DFT results

1. InLaF$_6$ [R-3, rhombohedral]: GGA-PBEsol bulk modulus 22 GPa
2. Cu$_2$ScY [P4/mmm, tetragonal]: PET-MAD-S 1.6 (machine-learned potential) bulk modulus 76 GPa